## Ti + I system (two neutral atoms in free space), lowest electronic state found, positive if the I end is positive
scalar-relativistic r2SCAN results
μ(R = 0.6 Å): -1.05 D
μ(R = 0.7 Å): -3.42 D
μ(R = 0.8 Å): -2.67 D
μ(R = 0.9 Å): -2.32 D
μ(R = 1 Å): -0.88 D
μ(R = 1.1 Å): 0.22 D

## gaseous MnS, name: manganese monosulfide
PBE0-D3(BJ)//ωB97X-D3(BJ) results
remark: not checked against measurements; a ground state's spin is unsure
EA (adiabatic): 1.77 eV
VDE (anion): 1.85 eV